First-principles data

r2SCAN run on F segregant at the Ti-terminated Ru(0001)/TiN(111) coincidence interface, Γ = 1/1.01 atoms/nm², 16:13 interface supercell, twisted by 13.9°, TiN lattice strained 0.3% and 0.3% (remark: not checked against measurements; an idealized interface, with no sites tried inside the TiN; the conductor would break within itself first) finished: ΔE_seg (free surface) for a solute moving from a bulk Ru substitutional site onto the Ru fracture surface, negative if bound = -5.06 eV